AlScY2O6 (R-3), neutral scandium monovacancy (V_Sc), pure-element reservoirs, 40-atom supercell / MACE-MPA-0 (machine-learned potential) / defect formation enthalpy ΔH_f: 11.81 eV
ordered Ta0.5Nb0.5Al3 (Cmmm), neutral aluminum monovacancy (V_Al) (site 1 of 3), pure-element reservoirs, 32-atom supercell / PET-MAD-S 1.6 (machine-learned potential) / defect formation enthalpy ΔH_f: 2.01 eV
CdGeBr6 (R3), sheet, 2 layers / HSE06@PBE / ionization potential (IP): 7.72 eV
LaIrIn5 (P4/mmm), neutral La vacancy, 28-atom cell / optB88-vdW / average DOS within approximately ±0.4 eV of the Fermi level: 0.413 states/eV per atom
ordered Sn0.75Si0.25S2 (C2) / PET-OMAD-S (machine-learned potential) / cell volume per atom: 26.3 Å^3/atom
Sn4Cu3Au(010) (C2/m), 8.4 Å slab / DFT-PBEsol / theoretical band-gap energy: 0.00 eV
ordered CoGe0.5Si0.5(100) (C2/m), 11.6 Å slab / MACE-MPA-0 (machine-learned potential) / E_surf: 1.67 J/m^2
Ga2InScO6 (P-3m1), neutral scandium self-interstitial (Sc_i), pure-element reservoirs, 30-atom supercell / MACE-MPA-0 (machine-learned potential) / defect formation enthalpy ΔH_f: 1.65 eV
B20 osmium monosilicide, neutral silicon monovacancy (V_Si), simulation box of 32 atoms / DFT-PBE / mean radial displacement of the defect's first coordination shell (positive outward): -0.017 Å / maximum host-atom displacement: 0.120 Å
LiNaAsPN4 (I-4), neutral lithium monovacancy (V_Li), pure-element reservoirs, 32-atom supercell / DFT-PBEsol / defect formation enthalpy ΔH_f: 4.11 eV
BiMnSbTe4, neutral tellurium monovacancy (V_Te) (next to 3 Mn and 3 Sb) in a sheet, simulation box of 28 atoms / DFT-PBEsol / height difference Δz between the highest and lowest atoms: 10.72 Å / mean radial displacement of the defect's first coordination shell (positive outward): -0.037 Å / maximum host-atom displacement: 0.378 Å
GaInSSe (R3m), lead replacing indium (Pb_In), on 1 of 7 sublattice sites / DFT (LDA) (remark: doubtful) / M_tot per cell: 0.467 μB / maximum local spin moment: 0.136 μB
double perovskite OsLiBa2O6 / DFT-r2SCAN / maximum local spin moment: 0.716 μB
Cu8Ag6PtNi (Pm) / SevenNet-l3i5 (machine-learned potential) / cell volume per atom: 14.5 Å^3/atom
Pb5S2Se3 (C2/m), neutral Se vacancy (site 2 of 2), 30-atom cell, from the pure elements / DFT-r2SCAN (remark: doubtful) / defect formation enthalpy ΔH_f: 2.34 eV
L10 iron palladium(110), 7.6 Å slab / BLYP / average DOS within approximately ±0.2 eV of the Fermi level: 0.962 states/eV per atom / spin polarisation in the vicinity of the Fermi level: -69.43 % / maximum local spin moment: 3.149 μB